Calculated properties

formula  space group  method  formation energy [eV/atom]  lab value
BiCdO2Cl  P21/m  rev-vdW-DF2  -1.3  -
WOF4  P-1, no. 2  r2SCAN+D4  -2.8  WOF4 (C2/m): formation enthalpy = -333.3 kcal/mol (298 K)